Simulation summary

1. Nb5B2P (space group I4/mcm, tetragonal), selenium-for-phosphorus substitution (SeP), Se doping level: 12.5%: r²SCAN+SOC electronic DOS in a window of about ±0.4 eV centered on the Fermi energy 0.270 states/eV per atom
2. RhPt4 (space group R-3m, rhombohedral), iridium-for-platinum substitution (IrPt) (next to 12 Pt), 1 out of 28: PBEsol electronic DOS in a window of about ±0.4 eV centered on the Fermi energy 1.520 states/eV per atom